DFT results

Q: What does DFT (r2SCAN) give for Sn3InO (space group Pm-3m)?
A: The volume per atom is 23.1 Å³/atom.

Q: What does HSE12+SOC give for CaPd₂Ga₃ (space group P6/mmm)?
A: The volume per atom is 17.9 Å³/atom.

Task: estimate the r2SCAN+SOC result for Zr2Ta2SiGe (space group Imma) (-1% biaxial strain in the (001) plane).
Answer: volume per atom 18.1 Å³/atom

Task: estimate the SevenNet-l3i5 (machine-learned potential) result for SrMn₂As₂ (space group I4/mmm) (at 0.5 GPa).
Answer: volume per atom 19.1 Å³/atom

Q: What does hybrid DFT (HSE06) give for TaW₅ (space group Cmmm) (at 1.5 GPa)?
A: The volume per atom is 16.0 Å³/atom.

Task: estimate the DFT (r2SCAN) result for Ir₃WO₈ (space group Immm).
Answer: volume per atom 10.9 Å³/atom

Task: estimate the DFT (r2SCAN) result for CuAu-ordered GaAlAs₂ (space group P4̄m2).
Answer: volume per atom 22.8 Å³/atom

Task: estimate the DFT (r2SCAN) result for CaZn₂In (space group Fm3̄m).
Answer: volume per atom 20.3 Å³/atom

Task: estimate the hybrid DFT (HSE06) result for WTi₃ (space group Cmmm).
Answer: volume per atom 16.6 Å³/atom

Q: What does DFT (r2SCAN) give for Sc₂O (space group P4/nmm)?
A: The volume per atom is 15.3 Å³/atom.

Task: estimate the hybrid DFT (HSE06) result for Ti₄Bi₂Sb₅As (space group Amm2) (-2.4% biaxial strain in the (010) plane).
Answer: volume per atom 20.6 Å³/atom

Task: estimate the PET-OMAD-S (machine-learned potential) result for GeSi₄ (space group I4̄m2).
Answer: volume per atom 20.5 Å³/atom